Simulation summary

PBEsol on HSE06 geometries gives hafnium-site magnesium adjacent to oxygen-site carbon in hafnium oxide (space group #29) (charge +1, spin 1/2, on the O site with 3 Hf at a mean 2.10 Å, about C1 symmetry, nucleus: Hf with 7 O at 2.10 to 2.29 Å, 2.99 Å from the atom with the most spin) (remark: the electron may be partly the host's own; the isotropic part lacks core polarization) an isotropic hyperfine coupling constant of ¹⁷⁷Hf of 41.5 MHz and a ¹⁷⁷Hf anisotropic hyperfine parameter b (A∥ = a + 2b) of 2.18 MHz.
r2SCAN predicts that an O atom (bonded to 1 In and 2 Ga; 2.75 Å from the defect) at interstitial H (charge +1; as a hydroxyl; nearest metals Ga at 2.4 Å, Ga at 2.4 Å, In at 2.8 Å, In at 2.9 Å and Ga at 3.0 Å) in amorphous In-Ga-O with In:Ga = 1:1 (remark: such values missed their lab check; a learned potential made the glass; includes a lasting rearrangement of the glass) has a C_Q(¹⁷O) of 5.54 MHz and a η (EFG) of 0.69.
r2SCAN+rVV10 predicts that the band of the Ti-O stretch of OH bonded to Ga and Ti (mixed with the Ga-O stretch of O bonded to Ga and Ti; one mode per cell) at the reacting site after the step O-H* + TiCl4 → O-TiCl3* + HCl on amorphous InGaZnO$_{4}$ with a surface OH density of 6.9 nm⁻² (A$_{cell}$ = 1.2 nm²) (remark: such values missed their lab check in r2SCAN+rVV10; one small patch, and a learned potential made the glass; the product may have lower forms) has a wave number (harmonic) of 506 cm⁻¹.
harmonic transition-state theory on RPBE//rev-vdW-DF2 gives the reaction TiCpCl3* → Ti(cyclo[CCHCHCHCH])Cl3* + H* on Al-terminated γ-TiAl(110) precovered with 6.6 H per nm² (lateral cell area: 1.37 nm²) (remark: the layer has a lower arrangement that the search missed; counts from the reactant's rearranged layer; the top may be too high, as its layer is in a higher form than the reactant's; may be too fast, as any rise to the separated fragments isn't counted) a log10 of the reactive sticking coefficient at 300 °C, neglecting site blocking by the layer of -12.6.
PBE0-D3(BJ)//ωB97X-D3(BJ) gives the reactant complex of the gas-phase silylation Hf(N(CH3)2)3Cp + SiH4 → Hf(N(CH3)2)2(SiH3)Cp + HN(CH3)2 (singlet) (remark: not checked against measurements) an enthalpy relative to the separated reactants at 298 K of -5.7 kJ mol⁻¹.
PBEsol on r2SCAN+rVV10 geometries gives a RuAl(110)/Pca2_1-ZrO$_{2}$(001)/RuAl(110) heterostructure under short-circuit boundary conditions (8 cation planes thick, CsCl-type RuAl strained to fit the film, abrupt single-domain model, polarization counted from cubic fluorite, polarized from bottom to top, with one O moved from the film's outermost layer into the electrode at the bottom interface, one per 80 Å², neutral cell) (remark: the same calculation in r2SCAN+rVV10 missed its lab check) a net energy of relocating that O atom into the electrode of 2.35 eV.
ωB97X-D3(BJ) predicts that the formation of Mo(SiHCl$_{2}$)Cl$_{3}$ from MoCl$_{4}$ and SiHCl via gas-phase insertion has a change in entropy from reactants to products at 298 K and 1 bar of -158.9 J/(mol K) and a zero-point energy correction to the reaction enthalpy of 11.1 kJ mol⁻¹.
a mean-field microkinetic model on optB88-vdW//rev-vdW-DF2 (worse than guessing on published processes) gives thermal ALD of CuAl2 on Al-terminated θ-CuAl2(001) from Cu(hfac)(cod), then AlH(CH3)2 (doses: 10 Pa for 2 s then 100 Pa for 10 s, with 5 s purges, cod: 1,5-cyclooctadiene, hfac: hexafluoroacetylacetonate) (remark: this model missed its lab check; the precursor already loosens a ligand as it lands; the model has no sink for the precursor's carbon, so any that stays limits growth; some by-products' volatility is assumed; saturation is unsure, as dense layers rebuild the surface; the cycles deposit an excess of the co-reactant's metal, with solid Al2O3 favoured; the co-reactant alone keeps depositing its own metal) a net Al loading per cycle at T = 200 °C of 100 atoms/nm², a net Cu loading per cycle at T = 200 °C of 0.00 atoms/nm², a net Al loading per cycle at T = 300 °C of 100000 atoms/nm² and a net Cu loading per cycle at T = 300 °C of 0.00 atoms/nm².
r2SCAN+rVV10//rev-vdW-DF2 gives the BH$_{3}$* → BH$_{2}$* + H* step on an Ir(111) slab with 2.5 Me-amd per nm² already adsorbed (1.61 nm² cell, Me-amd: N,N'-dimethylacetamidinate) (remark: not checked against measurements) a reaction energy E$_{rxn}$, non-interacting separate adsorbates of -0.04 eV.
PBEsol at r2SCAN's lattice predicts that antimony-site silicon in gallium antimonide (charge -1, Td symmetry, local vibrational mode: the only one, 3-fold degenerate) has a harmonic vibrational frequency (64-site supercell, single k-point) of 349 cm⁻¹.
LAK on r2SCAN geometries predicts that an In atom (bonded to 6 O at 2.09 to 2.28 Å) in amorphous In-Ga-Zn-O (In:Ga:Zn = 3:2:1) (sample 3, generated by quenching, no defect introduced) (remark: such values missed their lab check, which had only other elements; a learned potential made the glass; the sign means little, as η is near 1) has a ¹¹⁵In NQCC (C_Q) of 97 MHz.
HSE06 on r2SCAN+rVV10 geometries gives single-layer α-In$_{2}$Se$_{3}$-structured AlInTe$_{3}$ with atomic planes Te/Al/Te/In/Te from the bottom up (relaxed from a polar starting structure with the fourfold-coordinated metal at the bottom and the sixfold-coordinated one on top) (remark: not checked against measurements; another form is lower than the polar one) a calculated band gap E$_{g}$ of 1.2 eV.
HISS predicts that interstitial hydrogen in amorphous indium silicon oxide (In:Si = 5:1) (sample average, E$_{F}$ set to the CBM, μ = ½E(H$_{2}$)) (remark: a learned potential made the glass; not checked against measurements) has a ΔE$_{f}$ of the most stable configuration among the sites, q = +1 of -1.06 eV and a formation energy E$_{f}$ at the most favorable site for charge -1, with the -1 state restricted to the hydride of 0.27 eV.
TASK gives the H interstitial near the amorphous Al$_{2}$O$_{3}$/monolayer WSe$_{2}$ interface (site in a-Al$_{2}$O$_{3}$ at 3.3 Å from interface no. 2, bound to 1 O in the +1 state and to 2 Al in the -1 state) (remark: one site in one model; includes a wider rearrangement of the stack; the same calculation in HSE06 missed its lab check) a (+1/-1) charge transition level above the VBM of monolayer WSe$_{2}$ of 1.00 eV.
r2SCAN predicts that C located at the Σ5 (001) twist grain boundary of bcc W (ground-state solute position, one solute per 1.00 nm² of boundary) has a shortest C-W distance from the solute of 2.15 Å, a Bader charge of solute C of -1.63 e and a Voronoi volume of the C solute of 10.5 Å3.
HSE06 gives defect complex of N_O and F near the interface of amorphous HfO$_{2}$ on amorphous In$_{2}$O$_{3}$ (distance from interface 1 into the amorphous In$_{2}$O$_{3}$: 0.6 Å) (remark: one site in one model; includes a wider rearrangement of the stack; not checked against measurements) a binding energy E$_{b}$ referenced to an isolated F atom, positive for a bound state, with the defect charge unchanged at +2 of 3.42 eV.